Computed values

| Formula | Space group | Theory | Result |
|---|---|---|---|
| ScZr3Fe8 | R3m | r2SCAN | E_form -0.21 eV per atom |
| Ti3VIr | Pm-3m | r2SCAN | E_form -0.49 eV per atom |
| Na2ClF6 | P21/c | r2SCAN | E_form -1.60 eV per atom |
| SrMgRuGa2 | P4/mmm | r2SCAN | minimum Ru–Ga interatomic distance 2.41 Å; minimum Mg–Ru interatomic distance 2.47 Å; minimum Sr–Mg interatomic distance 3.40 Å |
| Dy2Cu2In | P4/mbm | r2SCAN | E_form -0.46 eV per atom |
| Ba3YAs3 | P21/c | HSE06 | calculated minimum vertical gap between the valence and conduction bands 2.05 eV; calculated energy gap including spin-orbit interaction 1.95 eV |
| Y3Sc2 | R-3m | r2SCAN | antiferromagnetic transition temperature 501 K; T_MFA 632 K; Curie-Weiss temperature θCW 394 K; energy span of the magnon dispersion 441 meV |
| La2FeN2 | I4/mmm | r2SCAN | reflectivity (450 nm) 31 %; reflectivity (550 nm) 28 %; reflectivity (633 nm) 26 %; reflectivity (650 nm) 28 % |